According to SevenNet-l3i5 (machine-learned potential), Hf2Ta2NbC5 (R-3m) (+1% biaxial strain in the (0001) plane) has an elastic strain energy of 3.560 meV per atom and a ⟨σ∥⟩ (tension positive) of 4.794 GPa.

According to r²SCAN, Cd4 Hg2 S5 Se1 (P3m1) (+1.5% biaxial strain in the (11-20) plane) has an elastic strain energy of 3.095 meV per atom and a ⟨σ∥⟩ (tension positive) of 1.269 GPa.

According to GGA-PBE, Ge1 N2 O1 Si1 (Cm) (+3% uniaxial strain along [010], other dimensions held) (remark: doubtful) has an elastic strain energy of 8.184 meV per atom.

At the PET-OMat-S+D3(BJ) (machine-learned potential) level, chalcopyrite CuInSe2 (I-42d) (-1% biaxial strain in the (001) plane) shows an elastic strain energy of 0.785 meV per atom and a ⟨σ∥⟩ (tension positive) of -0.535 GPa.

At the MACE-MPA-0 (machine-learned potential) level, Ga1 In2 N5 Sc2 (Cm) (+3% shear strain between [100] and [010]) shows an elastic strain energy of 2.251 meV per atom and a tangential stress of 1.987 GPa.

According to MACE-MPA-0 (machine-learned potential), Ir1 O8 Ru3 (Cmmm) (+1% biaxial strain in the (010) plane) has an elastic strain energy of 3.257 meV per atom and a ⟨σ∥⟩ (tension positive) of 4.731 GPa.

According to PET-OMat-S+D3(BJ) (machine-learned potential), As1 Br1 Cd1 Hg1 (R3m) (-2.4% uniaxial strain along [0001]) has an elastic strain energy of 2.302 meV per atom and a uniaxial stress (+ tensile, − compressive) of -0.987 GPa.

At the GGA-PBEsol level, Al1 Ga6 In1 N8 (Pm) (-0.5% biaxial strain in the (010) plane) shows an elastic strain energy of 0.671 meV per atom and a ⟨σ∥⟩ (tension positive) of -1.826 GPa.

According to GGA-PBEsol, LiAgClBr (P4/mmm) (+2.4% biaxial strain in the (100) plane, other dimensions held) has an elastic strain energy of 6.395 meV per atom and a ⟨σ∥⟩ (tension positive) of 2.081 GPa.

At the MACE-MPA-0 (machine-learned potential) level, Ir1 Mo1 O5 (Amm2) (+4.5% biaxial strain in the (001) plane, other dimensions held) shows an elastic strain energy of 65.18 meV per atom and a ⟨σ∥⟩ (tension positive) of 15.29 GPa.

At the GGA-PBE level, C2 Pb1 Si1 (P3m1) (-1.5% biaxial strain in the (10-10) plane, other dimensions held) shows an elastic strain energy of 7.382 meV per atom and a ⟨σ∥⟩ (tension positive) of -5.703 GPa.

At the CHGNet 0.3.0 (machine-learned potential) level, TiCo6Ge6 (P6/mmm) (-1.2% biaxial strain in the (11-20) plane) shows an elastic strain energy of 1.788 meV per atom and a ⟨σ∥⟩ (tension positive) of -1.977 GPa.